Calculated properties

With PBEsol+DMFT, we obtain for PbCo2Mg (space group P4/mmm, no. 123) a theoretical VBM–CBM gap of 0.0 eV.

Calculations on Mg8TiSi3Se16 (space group Pm) with B3PW91 yield a theoretical VBM–CBM gap of 3.0 eV.

Calculations on RhFe2Cr (space group I4/mmm, no. 139) with WC (remark: doubtful) yield a theoretical VBM–CBM gap of 0.0 eV.

With PBEsol, we obtain for C4H7I2NS2 (space group Cc) a theoretical VBM–CBM gap of 2.2 eV.

With HSE06, we obtain for ordered Mg0.5Zn0.5ZrPt2 (space group R-3m, no. 166) a theoretical VBM–CBM gap of 0.0 eV.

Calculations on Ga2Al2BaO7 (space group P63/m, no. 176) with HSE06 yield a theoretical VBM–CBM gap of 5.8 eV.

Calculations on Al2Ti (space group Cmmm, no. 65) (+0.75% isotropic strain within the (100) plane) with HSE06 yield a theoretical VBM–CBM gap of 0.0 eV.

With GFN1-xTB (tight binding), we obtain for ordered Sn0.1Ge0.3Si0.6 (space group Imm2, no. 44) (remark: doubtful: the gap is so narrow that the bands may be crossed or inverted) a theoretical VBM–CBM gap of 0.1 eV.

With r²SCAN, we obtain for Sn4ZnSeTe4 (space group R3m) (remark: doubtful: this method may have relaxed the cell to another structure than the given one) a theoretical VBM–CBM gap of 0.4 eV.

With HSE06, we obtain for La3Y2AlO9 (space group P3m1) a theoretical VBM–CBM gap of 4.0 eV.

Calculations on Bi2GeO5 (space group Cmc21, no. 36) ((001)-plane biaxial strain: +3%, cell clamped out of plane) with HSE06 yield a theoretical VBM–CBM gap of 3.8 eV. In the lab, Bi2GeO5 (orthorhombic, Cmc21) shows an optical gap of 3.35 eV (powder, nanostructure, from absorption edge near 370 nm, nanosheet microflowers, UV-vis diffuse reflectance).

Calculations on C18H8N4Te2 (space group C2/m, no. 12) ((001)-plane biaxial strain: +2%, cell clamped out of plane) with HISS yield a theoretical VBM–CBM gap of 0.0 eV.

Calculations on Fe9Al2In (space group P-3m1) with PBEsol yield a theoretical VBM–CBM gap of 0.0 eV.

With HSE06, we obtain for Bi3Ag7 (space group C2/m, no. 12) (in the Ag7In3 lattice) a theoretical VBM–CBM gap of 0.0 eV.

With PBEsol, we obtain for hexagonal NiSrO3 (space group P63/mmc, no. 194) (at 6 GPa) a theoretical VBM–CBM gap of 1.0 eV.

Calculations on CdAg2SiSTe3 (space group Cm, no. 8) with HSE06 yield a theoretical VBM–CBM gap of 1.1 eV.

Calculations on Al5GaCo6 (space group Cmmm, no. 65) with HISS yield a theoretical VBM–CBM gap of 0.0 eV.

Calculations on Cs2KRbSe6 (space group Cm) with SCAN yield a theoretical VBM–CBM gap of 1.1 eV.

Calculations on C8H20AsLiO4 (space group C2/c, no. 15) (at 9 GPa) with GW (G₀W₀@r²SCAN) yield a theoretical VBM–CBM gap of 1.7 eV.

Calculations on In5Ga2BN8 (space group P3m1) with HSE06 yield a theoretical VBM–CBM gap of 0.8 eV.

Calculations on Ir2Ge3 (space group C2/c, no. 15) with r²SCAN yield a theoretical VBM–CBM gap of 0.0 eV.

With HSE06, we obtain for TiIn2S3 (space group P21/m, no. 11) a theoretical VBM–CBM gap of 0.0 eV.

With HSE06, we obtain for Al2LuMg3N3O3 (space group C2/m, no. 12) a theoretical VBM–CBM gap of 3.9 eV.

Calculations on Al2NiCo (space group P21/m, no. 11) with LDA yield a theoretical VBM–CBM gap of 0.0 eV.